Computed values

Calculations on Sr4CrFeO6 (C2/m, No. 12) with GGA-PBEsol (remark: doubtful) yield a cell volume per atom of 14 Å³ per atom.
Calculations on FePd6Ni2 (Fmmm, No. 69) ((001)-plane biaxial strain: +1.2%) with PET-OMat-S (machine-learned potential) yield a cell volume per atom of 14 Å³ per atom.